Computed values

compound; system; method; remark; isotropic ¹¹⁹Sn hyperfine coupling a [MHz]; axial ¹¹⁹Sn hyperfine coupling b (A∥ = a + 2b) [MHz]
rutile SnO2; Nb-Zn pair (Nb_Sn–Zn_Sn), charge +1, spin 1, about C1 symmetry, nucleus: Sn with 6 O at 2.01 to 2.17 Å, 2.17 Å from the atom with the most spin, mean of 2 alike; DD-PBE0 on HSE06 geometries; the isotropic part lacks core polarization; 68.9; 2.89